Compound & Symmetry & System & Functional & Remark & ΔE$_{f}$ [eV] \\
\hline
Rb$_{2}$NaAlH$_{6}$ & #225 & neutral Na vacancy (V$_\text{Na}$), 40-atom cell, from the pure elements & PET-OMat-S (machine-learned potential) & - & 1.22 \\
HfCoAl & #157 & neutral Hf on the Co site (Hf$_\text{Co}$) (9-fold site), 27-atom cell, from the pure elements & MS-PBEl & doubtful: it includes the strain energy of another functional's geometry & 2.97 \\
Ir$_{3}$Cu & #123 & neutral Cu on the Ir site (Cu$_\text{Ir}$) (next to 12 Ir), 32-atom cell, Cu-rich & PBEsol & - & 0.99 \\
Mg$_{13}$Co & #12 & neutral Mg vacancy (V$_\text{Mg}$) (site 1 of 5), 28-atom cell, Mg-rich & LDA & doubtful: it includes the strain energy of another functional's geometry & 0.99 \\
Ga$_{3}$AlP$_{2}$As$_{2}$ & #35 & neutral Al on the As site (Al$_\text{As}$), 32-atom cell, from the pure elements & r2SCAN & - & 3.36 \\
Ir$_{6}$InAl & #123 & neutral In vacancy (V$_\text{In}$), 32-atom cell, from the pure elements & PET-OMat-S (machine-learned potential) & - & 1.96 \\
BeCdZnTe3 & P3m1 & neutral Te-on-Zn antisite, 24-atom cell, from the pure elements & PET-OMAD-S (machine-learned potential) & - & 2.69 \\
Ga$_{2}$AlPAs$_{2}$ & #5 & neutral Ga self-interstitial (Ga$_\text{i}$), 48-atom cell, from the pure elements & PBEsol+D3 & doubtful: it includes the strain energy of another functional's geometry & 2.76 \\
Co$_{2}$NiAl$_{3}$ & #156 & neutral Ni vacancy (V$_\text{Ni}$), 54-atom cell, from the pure elements & r2SCAN & doubtful: the cells may differ in a second way, such as a distortion that only some of them made, so their differences needn't come from the stated change & 1.23 \\
CuNi3Sn2Sb & Cm & neutral Cu vacancy, 35-atom cell, from the pure elements & r2SCAN+rVV10 & - & 0.59 \\
HfTiI6 & P-31m & neutral Ar interstitial, 24-atom cell, from the pure elements & r2SCAN+rVV10 & doubtful: the cells may differ in a second way, such as a distortion that only some of them made, so their differences needn't come from the stated change & 1.17 \\
Na2GeO3 & Cm & neutral O interstitial, 36-atom cell, from the pure elements & PBEsol+D3(BJ) & doubtful: it includes the strain energy of another functional's geometry & 1.37 \\